Computed values

Q: What does DFT (r2SCAN) give for hexagonal magnesium boron nitride?
A: The net magnetization is 0.0 μ_B/atom.

Task: estimate the r2SCAN+U result for Sr₂TaMoO₆ (Fm3̄m).
Answer: calculated density 6.85 g/cm³

Q: What does PBEsol+DMFT at 600 K, paramagnetic give for CdI2-type VI2 (P-3m1)?
A: The maximum root-mean-square z component of the instantaneous local moment in DMFT is 3.13 Bohr magnetons, the largest dynamically screened local magnetic moment along a single axis in the paramagnetic phase (DMFT) is 3.0 Bohr magnetons and the PM-phase electronic gap within DMFT is 2.2 eV.

Task: estimate the r2SCAN+D4 result for Si₃H₇O₂(OH) (P1).
Answer: mean atomic volume 12 Å3/atom

Q: What does r2SCAN+rVV10 give for Mg(OH)₂·H₂O (C2)?
A: The net magnetization is 0.0 μ_B/atom.

Q: What does hybrid DFT (HSE06) give for NaLi₃(SO₄)₂ (R3̄m)?
A: The mean atomic volume is 10 Å3/atom.

Q: What does r2SCAN+rVV10 give for CsNaBr2 (P4/mmm)?
A: The net magnetization is 0.0 μ_B/atom.

Task: estimate the r2SCAN+rVV10 result for Zr₂SbSe₅I (C2/m).
Answer: theoretical band gap 0.7 eV